First-principles data

| crystal | space group | theory | ΔE$_{mix}$ vs. P4/mmm BaYSe$_{2}$H and P4/mmm BaYTe$_{2}$H [meV/atom] |
|---|---|---|---|
| YBaTeSeH | Pmmm | r2SCAN meta-GGA | 25.62 |